As measured, SnS2 (P-3m1) has a band gap of 2.22 eV (single crystal, n-type, grown by chlorine vapor transport). HSE06+D3(BJ) predicts that monoclinic SnS2 (P21/c) has a calculated band gap Eg of 2.7 eV. HSE06 predicts that tetragonal CrCo2Ga (I4/mmm) has a calculated band gap Eg of 0.0 eV. r²SCAN+rVV10 predicts that In3Ga5P2As6 (R3m) has a calculated band gap Eg of 0.3 eV. HSE06 predicts that tetragonal Sc2GaAlN4 (P4/mmm) (P = 5 GPa) has a calculated band gap Eg of 1.7 eV. SCAN predicts that tetragonal Cs2MgCdP2 (P-4m2) has a calculated band gap Eg of 1.2 eV. GGA-PBEsol gives orthorhombic GaAl3P2As2 (Amm2) (P = 4 GPa) a calculated band gap Eg of 1.0 eV. GGA-PBEsol gives rhombohedral Ta2Cr3Mn (R-3m) (fixed Ta2V3Mn cell) a calculated band gap Eg of 0.0 eV. SCAN0 predicts that GaAl4P5 (I-4m2) has a calculated band gap Eg of 3.1 eV. When ZnS (β, F-43m) is measured, the band gap is 3.54 eV (300 K). r²SCAN+D4 predicts that 15R-ZnS (R3m) has a calculated band gap Eg of 2.8 eV. evGW0@PBEsol predicts that trigonal RbPdO6Br (P312) (fixed CsPdO6Br cell) has a calculated band gap Eg of 3.4 eV. HSE06 predicts that double perovskite Sr2AlNbO6 (+1.6% strain along [110], no Poisson relaxation) has a calculated band gap Eg of 4.4 eV. DD-RSH-CAM gives cubic LiScNiSi (F-43m) a calculated band gap Eg of 0.7 eV. r²SCAN+SOC gives trigonal InAl5Sb6 (P3m1) a calculated band gap Eg of 0.8 eV. HSE06 gives tetragonal HfGeO4 (I-4m2) (fixed HfSnO4 cell) a calculated band gap Eg of 3.7 eV. HSE06 gives Ga3NPAs (P3m1) (at 10 GPa) a calculated band gap Eg of 0.0 eV. HSE06 gives orthorhombic Tl2Au2Se3S (Amm2) (+2.4% strain along [010], no Poisson relaxation) (remark: doubtful) a calculated band gap Eg of 0.5 eV.